monoclinic Ti$_{2}$V$_{3}$N$_{5}$(31$\bar{2}$) slab [C2/m] / r²SCAN / WF 3.17 eV
triclinic YZrAsS$_{5}$ [P1], spin-restricted / r2SCAN+rVV10 / density 4.13 g/cc / crystal binding energy relative to isolated atoms 5.01 eV per atom
monoclinic Zr$_{2}$WN$_{4}$ [P2$_{1}$/m] / r²SCAN / atomic volume 12.5 Å³/atom
monoclinic Y$_{2}$C$_{3}$Sb [P2$_{1}$/c] / r2SCAN+rVV10 / magnetization M 0.00 μB/atom
triclinic SrCoMoN$_{3}$ [P$\bar{1}$] / r²SCAN / density 5.48 g/cc / signed distance to the hull of all other phases (positive above) 119 meV atom⁻¹ / crystal binding energy relative to isolated atoms 4.97 eV per atom
Th2CoC2 [I4/mmm] / r²SCAN / density 10.31 g/cc / signed distance to the hull of all other phases (positive above) -33 meV atom⁻¹ / crystal binding energy relative to isolated atoms 6.74 eV per atom / total density of states (TDOS) at E$_{F}$ 0.38 per eV per atom
tetragonal MnAu [P4/mmm] / r²SCAN / magnetisation μ_0M computed with the r²SCAN functional 0.00 T
2H-niobium diselenide(0001) slab / r2SCAN+rVV10 / surface energy γ 0.19 J/m2
triclinic ZnV$_{3}$O$_{6}$ [P1] / r2SCAN+U / atomic volume 10.2 Å³/atom
rhombohedral La$_{3}$ScAs$_{4}$ [R3m] / r2SCAN+rVV10 / magnetization M 0.00 μB/atom
hexagonal diiron phosphide / r²SCAN / density 7.21 g/cc / signed distance to the hull of all other phases (positive above) 19 meV atom⁻¹ / crystal binding energy relative to isolated atoms 4.54 eV per atom / total density of states (TDOS) at E$_{F}$ 0.44 per eV per atom; vs experiment: density = 6.85 g/cm³
La3MoAs5 [P63/m] / r2SCAN+rVV10 / atomic volume 23.2 Å³/atom
monoclinic Cu$_{2}$Hg$_{2}$SnO$_{5}$ [C2/c] / r2SCAN+rVV10 / max. atomic moment 0.62 μB / μ$_{0M}$ 0.00 T / min(E$_{non}$-FM) − E$_{FM}$ -69 meV per magnetic atom
orthorhombic Ti$_{17}$CrAl$_{6}$ [Amm2], double counting: fixed, bands: pbesol, kelvin: 600 / PBEsol+DMFT at 600 K with a fixed double counting, paramagnetic / charge gap of the paramagnetic DMFT solution 0.0 eV / DMFT mass enhancement 1.70 / linear specific-heat coefficient γ (DMFT, per f.u.) 50.5 mJ/(mol K²) / local magnetic moment at long times in dynamical mean-field theory 2.08 μB / equal-time local moment from DMFT 2.92 μB
Co2Pd14S7 [Fmm2], (311) surface / GGA-PBEsol / surface energy γ 1.23 J/m2
monoclinic Na$_{7}$In$_{2}$IO$_{10}$ [C2/m] / HSE / calculated smallest direct band-gap energy E$_{g}$,dir 3.15 eV / calculated E$_{g}$^SOC 3.13 eV
KNaAg2(NO3)2F2 [Imm2] / r²SCAN / atomic volume 13.9 Å³/atom
monoclinic Ni$_{3}$Mo$_{2}$N$_{4}$ [P2/m] / r²SCAN / atomic volume 9.7 Å³/atom
triclinic Ti$_{10}$NbW$_{2}$MoN$_{14}$ [P1] / r²SCAN / calculated VBM–CBM gap 0.00 eV
triclinic TlYNbO$_{2}$ [P1] / r²SCAN / density 7.65 g/cc / signed distance to the hull of all other phases (positive above) 123 meV atom⁻¹ / crystal binding energy relative to isolated atoms 5.93 eV per atom / total density of states (TDOS) at E$_{F}$ 0.24 per eV per atom
orthorhombic YHfGe$_{2}$N$_{5}$ [Pmc2$_{1}$] / r²SCAN / atomic volume 12.9 Å³/atom
AuSb4P5 [P2] / r2SCAN+rVV10 / magnetization M 0.00 μB/atom
monoclinic HB$_{3}$O$_{5}$ [P2$_{1}$] / a learned potential, on a structure that the potential relaxed and DFT didn't / MLIP-relaxed volume (no DFT relaxation) 6.99 Å³/atom / MLFF formation energy E$_{form}$ of the MLFF-optimised structure without DFT re-optimisation -2.404 eV per atom / MLIP energy above competing phases (MLIP-relaxed structure, no DFT relaxation) 32 meV atom⁻¹
monoclinic Au$_{2}$TaF$_{3}$ [C2/c] / r²SCAN / E$_{f}$ -2.04 eV per atom